DFT results

1. GeSi2O6 in C2, monoclinic, +2% biaxial strain in the (001) plane, other dimensions held: DFT (PBE) mean distance to the nearest neighbour 1.646 Å, shortest distance from Ge to its first shell of neighbours 1.754 Å, longest distance from Ge to its first shell of neighbours 1.755 Å
2. calcite-type InBO3: DFT (PBEsol) lowest optical phonon at the zone centre (negative if imaginary) 148.2 cm⁻¹